Computed values

DD-r2SCANH with spin-orbit coupling run on Ag1 Bi1 P2 S6 in P312 finished: smallest vertical gap relative to the band gap E_g, both from DD-r2SCANH = 0.10 eV
DD-r2SCANH with spin-orbit coupling run on C4 La2 O6 in C2/m finished: smallest vertical gap relative to the band gap E_g, both from DD-r2SCANH = 0.19 eV
DD-r2SCANH with spin-orbit coupling run on Ni1 Se1 Si1 in Pca21 finished: smallest vertical gap relative to the band gap E_g, both from DD-r2SCANH = 0.39 eV
DD-r2SCANH with spin-orbit coupling run on Cs1 Cu1 S1 in Cmcm finished: smallest vertical gap relative to the band gap E_g, both from DD-r2SCANH = 0.15 eV
DD-r2SCANH run on Li2 O1 in Fm-3m finished: smallest vertical gap relative to the band gap E_g, both from DD-r2SCANH = 0.53 eV
DD-r2SCANH with spin-orbit coupling run on Be1 O4 Y2 in Pnma finished: smallest vertical gap relative to the band gap E_g, both from DD-r2SCANH = 0.00 eV
DD-r2SCANH with spin-orbit coupling run on Al1 Na1 S1 Se1 in Cc finished: smallest vertical gap relative to the band gap E_g, both from DD-r2SCANH = 0.03 eV
DD-r2SCANH with spin-orbit coupling run on Cu1 O2 Rh1 in P63/mmc finished: smallest vertical gap relative to the band gap E_g, both from DD-r2SCANH = 0.65 eV
DD-r2SCANH with spin-orbit coupling run on SrMg2N2 in P63/mmc finished: smallest vertical gap relative to the band gap E_g, both from DD-r2SCANH = 0.00 eV
DD-r2SCANH with spin-orbit coupling run on Ba1 Ge1 O6 Te1 in P312 finished: smallest vertical gap relative to the band gap E_g, both from DD-r2SCANH = 0.15 eV
DD-r2SCANH with spin-orbit coupling run on dolomite-type SrSn(BO3)2 finished: smallest vertical gap relative to the band gap E_g, both from DD-r2SCANH = 0.52 eV
DD-r2SCANH with spin-orbit coupling run on Cs2CaSiO4 in P21/m finished: smallest vertical gap relative to the band gap E_g, both from DD-r2SCANH = 0.00 eV
DD-r2SCANH with spin-orbit coupling run on Cs4SnSiP4 in I222 finished: smallest vertical gap relative to the band gap E_g, both from DD-r2SCANH = 0.43 eV
DD-r2SCANH run on Be1 K4 P2 in R-3m finished: smallest vertical gap relative to the band gap E_g, both from DD-r2SCANH = 0.04 eV
DD-r2SCANH with spin-orbit coupling run on C4 Cu1 N3 in P1 finished: smallest vertical gap relative to the band gap E_g, both from DD-r2SCANH = 0.06 eV
DD-r2SCANH with spin-orbit coupling run on Cl4 In2 Mg1 in I4/mmm finished: smallest vertical gap relative to the band gap E_g, both from DD-r2SCANH = 0.00 eV
DD-r2SCANH with spin-orbit coupling run on HgAl2Te4 in I-42m finished: smallest vertical gap relative to the band gap E_g, both from DD-r2SCANH = 0.31 eV
DD-r2SCANH with spin-orbit coupling run on Ba1 C4 O4 in I41/a finished: smallest vertical gap relative to the band gap E_g, both from DD-r2SCANH = 0.09 eV
DD-r2SCANH with spin-orbit coupling run on I2 O5 Sc2 Sr3 in Cmmm finished: smallest vertical gap relative to the band gap E_g, both from DD-r2SCANH = 0.00 eV
DD-r2SCANH with spin-orbit coupling run on La2 Mg1 O6 Sn1 in R-3 finished: smallest vertical gap relative to the band gap E_g, both from DD-r2SCANH = 0.11 eV
DD-r2SCANH with spin-orbit coupling run on Ba2 Ga1 O6 Ta1 in Fm-3m finished: smallest vertical gap relative to the band gap E_g, both from DD-r2SCANH = 0.00 eV
DD-r2SCANH with spin-orbit coupling run on Na1 Nb2 O6 Rb1 in Amm2 finished: smallest vertical gap relative to the band gap E_g, both from DD-r2SCANH = 0.45 eV
DD-r2SCANH with spin-orbit coupling run on Ba1 F4 Zn1 in Cmc21 finished: smallest vertical gap relative to the band gap E_g, both from DD-r2SCANH = 0.00 eV
DD-r2SCANH with spin-orbit coupling run on I1 O1 Y1 in P4/nmm finished: smallest vertical gap relative to the band gap E_g, both from DD-r2SCANH = 0.22 eV
DD-r2SCANH with spin-orbit coupling run on O5 Sr3 in I4/mmm finished: smallest vertical gap relative to the band gap E_g, both from DD-r2SCANH = 0.00 eV
DD-r2SCANH with spin-orbit coupling run on zircon-type YAsO4 in I41/amd finished: smallest vertical gap relative to the band gap E_g, both from DD-r2SCANH = 0.00 eV
DD-r2SCANH with spin-orbit coupling run on Ba3 O9 W2 in R-3c finished: smallest vertical gap relative to the band gap E_g, both from DD-r2SCANH = 0.04 eV
DD-r2SCANH with spin-orbit coupling run on Bi1 Cs1 O2 in Pma2 finished: smallest vertical gap relative to the band gap E_g, both from DD-r2SCANH = 0.00 eV
DD-r2SCANH with spin-orbit coupling run on Cl1 I1 Zn1 in Cmc21 finished: smallest vertical gap relative to the band gap E_g, both from DD-r2SCANH = 0.00 eV
DD-r2SCANH with spin-orbit coupling run on Ag1 La3 S7 Si1 in P63 finished: smallest vertical gap relative to the band gap E_g, both from DD-r2SCANH = 0.15 eV
DD-r2SCANH with spin-orbit coupling run on Bi1 O2 Rb1 in R-3m finished: smallest vertical gap relative to the band gap E_g, both from DD-r2SCANH = 1.05 eV
DD-r2SCANH with spin-orbit coupling run on Ba3SrTa2O9 in P63/m finished: smallest vertical gap relative to the band gap E_g, both from DD-r2SCANH = 0.04 eV